crystal & symmetry & functional & mean atoms-in-molecules (AIM) charge on Rb [e] & mean atoms-in-molecules (AIM) charge on C [e] & mean atoms-in-molecules (AIM) charge on O [e] \\
\hline
Rb2CO3 & P21/c & r2SCAN meta-GGA & 0.88 & 2.30 & -1.35 \\